## NbMn4In (space group F-43m), neutral In-on-Nb antisite, 24-atom cell
HSE06 results
density of states within about 0.4 eV of the Fermi level: 0.269 states/eV per atom
spin polarisation near the Fermi level: -35.34 %
net spin moment of the cell: 58.33 μB
largest spin moment on one atom: 4.079 μB

## PuIn (space group P4/mmm)
PBEsol+SOC results
density of states within about 0.2 eV of the Fermi level: 2.108 states/eV per atom
largest spin moment on one atom: 5.030 μB
largest orbital moment on one atom, in size: 1.999 μB

## Sr2CuO2Cl (space group R-3m), S substituting for O, 1 in 8
SevenNet-l3i5+D3(BJ) (machine-learned potential) results
substitution energy: 2.3 eV

## Y<sub>2</sub>FeGa<sub>6</sub> (space group Fm-3m)
r2SCAN results
bulk modulus: 87 GPa

## (100) Ti<sub>2</sub>RuCoSi<sub>2</sub> surface (space group Pmn2<sub>1</sub>), 7.6 Å thick film
r²SCAN+rVV10 results
work function: 4.5 eV

## (001) MgZrSb surface (space group P4/nmm), 14.7 Å thick film
r2SCAN results
surface energy: 0.6 J/m²

## (110) ScAgF<sub>4</sub> surface (space group P2<sub>1</sub>/c), 9.7 Å thick film
r2SCAN results
mean distance to the nearest neighbour: 2.058 Å
distance between the film's outermost nuclei: 8.695 Å
shortest distance between two atoms: 1.958 Å

## (110) CaLa<sub>4</sub>Zn<sub>5</sub> surface (space group P4/mmm), 10.4 Å thick film
PET-MAD-S 1.6 (machine-learned potential) results
surface energy: 0.8 J/m²

## RbAuS<sub>2</sub>O<sub>8</sub> (space group P-1), neutral O vacancy (site 1 of 4), 36-atom host supercell, chemical potentials taken from the elemental phases
r²SCAN+D4 results
formation energy: 1.5 eV

## Ca<sub>5</sub>PdAg<sub>4</sub> (space group P4/mmm)
HISS results
computed band gap: 0.0 eV

## In4Al3As2Sb5 (space group Cm), Pb substituting for In (site 3 of 4), 1 in 12
HSE06 results
remark: doubtful
net spin moment of the cell: 0.500 μB
largest spin moment on one atom: 0.057 μB

## cubic perovskite BaMoO<sub>3</sub>, Se dopant on a Mo site, 25% Se substitution
r²SCAN+SOC results
remark: doubtful: the average over energy may be far from the value at the Fermi level itself, and can even change the other way
density of states within about 0.4 eV of the Fermi level: 0.340 states/eV per atom